Calculated properties

Co3RhSi2 (#31) by DFT (r2SCAN) -> crystal density 8.24 g cm⁻³, energy above the lowest-energy combination of other phases 58 meV atom⁻¹, cohesive energy of the solid 5.22 eV atom⁻¹, Fermi-level density of states 0.46 per eV per atom
B8CTi5 (#166) by DFT (r2SCAN) -> crystal density 4.58 g cm⁻³, energy above the lowest-energy combination of other phases 5 meV atom⁻¹, cohesive energy of the solid 6.85 eV atom⁻¹, Fermi-level density of states 0.12 per eV per atom
Sn4Sb3 (R-3m) by r²SCAN+rVV10 -> crystal density 6.87 g cm⁻³, cohesive energy of the solid 3.19 eV atom⁻¹, Fermi-level density of states 0.305 per eV per atom
BeCN2 (#36) by DFT (r2SCAN) -> crystal density 3.05 g cm⁻³, cohesive energy of the solid 5.66 eV atom⁻¹
post-perovskite CaO3Pt by r²SCAN+rVV10 -> crystal density 8.32 g cm⁻³, energy above the lowest-energy combination of other phases -36 meV atom⁻¹, cohesive energy of the solid 5.23 eV atom⁻¹
CaGe4In3 (#164) by DFT (r2SCAN) -> crystal density 5.58 g cm⁻³, energy above the lowest-energy combination of other phases 66 meV atom⁻¹, cohesive energy of the solid 3.26 eV atom⁻¹, Fermi-level density of states 0.13 per eV per atom
Al2FePd (#225), treated as non-magnetic by r²SCAN+rVV10 -> crystal density 7.10 g cm⁻³, cohesive energy of the solid 4.68 eV atom⁻¹, Fermi-level density of states 0.547 per eV per atom
AlBiRuTe5 (#12) by r²SCAN+rVV10 -> crystal density 6.83 g cm⁻³, energy above the lowest-energy combination of other phases 88 meV atom⁻¹, cohesive energy of the solid 3.50 eV atom⁻¹
Mn2GaSi (Cmcm) by DFT (r2SCAN) -> crystal density 6.39 g cm⁻³, energy above the lowest-energy combination of other phases 132 meV atom⁻¹, cohesive energy of the solid 3.66 eV atom⁻¹, Fermi-level density of states 0.46 per eV per atom
FeP3Ru2 (#62) by DFT (r2SCAN) -> crystal density 7.55 g cm⁻³, energy above the lowest-energy combination of other phases 0 meV atom⁻¹, cohesive energy of the solid 5.14 eV atom⁻¹, Fermi-level density of states 0.13 per eV per atom
Cr2Se5W (#149) by r²SCAN+rVV10 -> crystal density 6.71 g cm⁻³, energy above the lowest-energy combination of other phases 49 meV atom⁻¹, cohesive energy of the solid 4.38 eV atom⁻¹, Fermi-level density of states 0.15 per eV per atom
AlSi3N5 (Pm) by DFT (r2SCAN) -> crystal density 3.20 g cm⁻³, energy above the lowest-energy combination of other phases 67 meV atom⁻¹, cohesive energy of the solid 5.91 eV atom⁻¹
GeMo9 (#2) by DFT (r2SCAN) -> crystal density 10.05 g cm⁻³, energy above the lowest-energy combination of other phases 67 meV atom⁻¹, cohesive energy of the solid 5.45 eV atom⁻¹, Fermi-level density of states 0.52 per eV per atom
HfN3SnY (#156) by r²SCAN+rVV10 -> crystal density 8.00 g cm⁻³, energy above the lowest-energy combination of other phases 189 meV atom⁻¹, cohesive energy of the solid 6.08 eV atom⁻¹
InZrSbO6 (P6322) by r²SCAN+rVV10 -> crystal density 6.30 g cm⁻³, energy above the lowest-energy combination of other phases 175 meV atom⁻¹, cohesive energy of the solid 5.45 eV atom⁻¹
La3Ta2Zr5 (#59) by DFT (r2SCAN) -> crystal density 8.01 g cm⁻³, energy above the lowest-energy combination of other phases 71 meV atom⁻¹, cohesive energy of the solid 5.55 eV atom⁻¹, Fermi-level density of states 1.14 per eV per atom
C3Cr2Nb2 (#166) by DFT (r2SCAN) -> crystal density 6.94 g cm⁻³, energy above the lowest-energy combination of other phases 12 meV atom⁻¹, cohesive energy of the solid 6.45 eV atom⁻¹, Fermi-level density of states 0.19 per eV per atom
KLi2Ca4Fe8As8P4 (C2/m) by DFT (r2SCAN) -> crystal density 4.55 g cm⁻³, energy above the lowest-energy combination of other phases 46 meV atom⁻¹, cohesive energy of the solid 3.84 eV atom⁻¹, Fermi-level density of states 0.28 per eV per atom
N4SiZn4 (#36) by DFT (r2SCAN) -> crystal density 4.83 g cm⁻³, energy above the lowest-energy combination of other phases 106 meV atom⁻¹, cohesive energy of the solid 3.64 eV atom⁻¹
B4GdTa (#191) by DFT (r2SCAN) -> crystal density 10.02 g cm⁻³, energy above the lowest-energy combination of other phases 67 meV atom⁻¹, cohesive energy of the solid 6.80 eV atom⁻¹, Fermi-level density of states 0.14 per eV per atom
Bi2TeSe5 (R-3m) by r²SCAN+rVV10 -> crystal density 6.89 g cm⁻³, energy above the lowest-energy combination of other phases 11 meV atom⁻¹, cohesive energy of the solid 2.91 eV atom⁻¹
FeGe3Mn3 (#12) by DFT (r2SCAN) -> crystal density 6.84 g cm⁻³, energy above the lowest-energy combination of other phases 73 meV atom⁻¹, cohesive energy of the solid 3.80 eV atom⁻¹, Fermi-level density of states 0.41 per eV per atom
monoclinic tungsten dioxide, treated as non-magnetic by DFT (r2SCAN) -> crystal density 10.77 g cm⁻³, cohesive energy of the solid 6.64 eV atom⁻¹, Fermi-level density of states 0.129 per eV per atom; vs experimental value: WO2 (P21/c): cohesive energy 6.71 eV per atom (heats of formation); WO2 (δ, P21/c): density 10.82 g/cm³ (theoretical (X-ray) density)
ordered In0.5Ga0.5Se (#6) by r²SCAN+rVV10 -> crystal density 5.29 g cm⁻³, energy above the lowest-energy combination of other phases 14 meV atom⁻¹, cohesive energy of the solid 3.42 eV atom⁻¹
cobalt(II) arsenate (#38) by r²SCAN+U -> crystal density 4.99 g cm⁻³; vs experimental value: Co3(AsO4)2 (P21/c): density 5.2 g/cm³ (single crystal, X-ray density, X-ray diffraction)
BiO3V (#9) by r²SCAN+U -> crystal density 8.25 g cm⁻³, energy above the lowest-energy combination of other phases 56 meV atom⁻¹
NiSn2Te3 (#7) by r²SCAN+rVV10 -> crystal density 6.94 g cm⁻³, energy above the lowest-energy combination of other phases 59 meV atom⁻¹, cohesive energy of the solid 3.44 eV atom⁻¹, Fermi-level density of states 0.35 per eV per atom
InNi2Ti2 (#127) by DFT (r2SCAN) -> crystal density 7.39 g cm⁻³, energy above the lowest-energy combination of other phases -63 meV atom⁻¹, cohesive energy of the solid 4.65 eV atom⁻¹, Fermi-level density of states 0.53 per eV per atom
BaGa2TiO6 (P-31m) by DFT (r2SCAN) -> crystal density 4.84 g cm⁻³, energy above the lowest-energy combination of other phases 145 meV atom⁻¹, cohesive energy of the solid 5.55 eV atom⁻¹
Al2Si2Sn (#194) by DFT (r2SCAN) -> crystal density 3.21 g cm⁻³, energy above the lowest-energy combination of other phases 228 meV atom⁻¹, cohesive energy of the solid 3.73 eV atom⁻¹, Fermi-level density of states 0.19 per eV per atom
B5C2 (#14) by DFT (r2SCAN) -> crystal density 2.63 g cm⁻³, energy above the lowest-energy combination of other phases 2 meV atom⁻¹, cohesive energy of the solid 6.71 eV atom⁻¹
Sc4BN5 (Ama2) by DFT (r2SCAN) -> crystal density 3.93 g cm⁻³, energy above the lowest-energy combination of other phases 80 meV atom⁻¹, cohesive energy of the solid 6.56 eV atom⁻¹